{"compound": "orthorhombic cesium cobalt plutonium selenide CsCoPuSe3", "space_group": "Cmcm, No. 63", "method": "r2SCAN+rVV10", "states at Fermi level with spin-orbit coupling [per eV per atom]": 0.27}
{"compound": "trigonal Hf3CP2", "space_group": "P-3m1, No. 164", "method": "r²SCAN", "states at Fermi level with spin-orbit coupling [per eV per atom]": 0.30, "cohesive energy with spin-orbit coupling [eV/atom]": 6.62}
{"compound": "orthorhombic calcium scandium antimonide CaSc4Sb5", "space_group": "Immm, No. 71", "method": "r2SCAN+rVV10", "states at Fermi level with spin-orbit coupling [per eV per atom]": 0.23}
{"compound": "orthorhombic francium copper americium sulfide FrCuAm2S4", "space_group": "Cmcm, No. 63", "method": "r2SCAN+rVV10", "states at Fermi level with spin-orbit coupling [per eV per atom]": 0.82}